Compound  Space group  System  Method  Remark  Result
LaOs2Ga2C  P4/mmm  -  MS1  -  density of states within about 0.4 eV of the Fermi level 0.469 states/eV per atom
pyrochlore Ca<sub>2</sub>Ru<sub>2</sub>O<sub>7</sub>  -  Ca-site Lu, site fraction 1/8  optB88-vdW  -  density of states within about 0.4 eV of the Fermi level 0.620 states/eV per atom
Sn<sub>2</sub>Si<sub>6</sub>C<sub>7</sub>Ge  Cm, no. 8  C-site B (site 2 of 7), site fraction 1/14  r²SCAN+SOC  -  density of states within about 0.4 eV of the Fermi level 0.026 states/eV per atom
Ca3YZr2N6  C2/m  -  HISS  -  density of states within about 0.4 eV of the Fermi level 0.463 states/eV per atom
NiAl<sub>5</sub>  I4/mcm, no. 140  neutral Al-on-Ni antisite defect, 48 atoms/cell  DFT (r2SCAN)  -  density of states within about 0.4 eV of the Fermi level 0.281 states/eV per atom
ordered Ta<sub>1.6</sub>Nb<sub>0.4</sub>C  P-1, no. 2  -  DFT (PBEsol)  -  density of states within about 0.4 eV of the Fermi level 0.323 states/eV per atom
Ti3VMn4  P4/mmm  neutral V-on-Mn antisite (8-fold site), 32-atom cell  DFT (LDA)  -  density of states within about 0.4 eV of the Fermi level 1.075 states/eV per atom; net spin moment of the cell 0.001 μB; largest spin moment on one atom 0.002 μB
Ag<sub>2</sub>CuSbS<sub>4</sub>  I-42m, no. 121  S-site Cl, site fraction 1/16  r²SCAN+SOC  -  density of states within about 0.4 eV of the Fermi level 0.324 states/eV per atom
Ba2FeTaO6  P4/mmm  S substituting for O (next to 2 Ta), 1 in 24  DFT (PBEsol)  not the ground state  density of states within about 0.4 eV of the Fermi level 0.202 states/eV per atom; spin polarisation near the Fermi level -49.34 %; largest spin moment on one atom 3.435 μB
Sc<sub>2</sub>Co<sub>3</sub>Ga  R-3m, no. 166  Sc-site Zr, site fraction 1/8  DFT (LDA)  -  density of states within about 0.4 eV of the Fermi level 1.191 states/eV per atom
ZrTiMo<sub>2</sub>C<sub>4</sub>  P-1, no. 2  Zr-site Ta, site fraction 1/4  hybrid DFT (HSE06)  doubtful: the cell isn't fully relaxed  density of states within about 0.4 eV of the Fermi level 0.216 states/eV per atom
PtCu<sub>2</sub>  I4<sub>1</sub>/amd, no. 141  -  hybrid DFT (HSE06)  -  density of states within about 0.4 eV of the Fermi level 0.310 states/eV per atom
Ti5Te4  I4/m  Mn substituting for Ti (12-fold site), 20% Mn  WC  -  density of states within about 0.4 eV of the Fermi level 0.757 states/eV per atom; spin polarisation near the Fermi level 8.46 %; net spin moment of the cell 1.497 μB; largest spin moment on one atom 2.036 μB
V7Co  Im-3m  -  r²SCAN+rVV10  -  density of states within about 0.4 eV of the Fermi level 1.237 states/eV per atom
Y2HfC3  C2/m  -  DFT (PBEsol)  -  density of states within about 0.4 eV of the Fermi level 0.611 states/eV per atom
Zr<sub>4</sub>CuP  P4/mcc, no. 124  -  hybrid DFT (HSE06)  -  density of states within about 0.4 eV of the Fermi level 0.691 states/eV per atom
Zr<sub>7</sub>SnNb<sub>2</sub>C<sub>4</sub>N<sub>6</sub>  Cm, no. 8  dopants far apart  hybrid DFT (HSE06)  -  density of states within about 0.4 eV of the Fermi level 0.231 states/eV per atom
MnAu5Al  P4/mmm  neutral Au-on-Mn antisite, 28-atom cell  AM05  -  density of states within about 0.4 eV of the Fermi level 0.348 states/eV per atom; spin polarisation near the Fermi level -6.35 %; net spin moment of the cell 4.438 μB; largest spin moment on one atom 4.320 μB
Ti2Sn  P63/mmc  Er substituting for Sn, 25% Er  hybrid DFT (HSE06)  doubtful: the cells may be in different spin or electronic states, so their differences needn't come from the stated change  density of states within about 0.4 eV of the Fermi level 0.451 states/eV per atom
LaAu<sub>5</sub>Ga<sub>2</sub>Sn  P4/mmm, no. 123  Ga-site Cu, site fraction 1/8  DFT (PBEsol)  -  density of states within about 0.4 eV of the Fermi level 0.410 states/eV per atom
VNi<sub>12</sub>Ga<sub>3</sub>  P4/mmm, no. 123  -  DFT (r2SCAN)  -  density of states within about 0.4 eV of the Fermi level 0.643 states/eV per atom; spin polarisation near the Fermi level -31.51 %; largest spin moment on one atom 0.394 μB
PtTiNb<sub>2</sub>S<sub>8</sub>  P3m1, no. 156  Nb-site Hf (site 2 of 2), site fraction 1/8  DFT (r2SCAN)  -  density of states within about 0.4 eV of the Fermi level 0.336 states/eV per atom
Ti2ZnAl  P4/mmm  neutral Ti-on-Zn antisite, 32-atom cell  r²SCAN+D3(BJ)-ATM  -  density of states within about 0.4 eV of the Fermi level 0.906 states/eV per atom
ScZr9In2  P4/mmm  Mg substituting for In, 1 in 8  r²SCAN+SOC  -  density of states within about 0.4 eV of the Fermi level 1.038 states/eV per atom